Calculated properties

Calculations on the Hg<sub>Se</sub><sup>×</sup> defect (site 6 of 7) in HgCd<sub>7</sub>Se<sub>7</sub>Te (space group P3m1) (48-atom simulation cell, with respect to the elemental phases) with PET-OMAD-S (machine-learned potential) yield a formation energy of 2.82 eV. Calculations on the (100) surface of Rb5ClI4 (space group Immm) (10.0 Å film) with GGA-PBEsol yield an E<sub>vac</sub> − E<sub>CBM</sub> of 1.80 eV.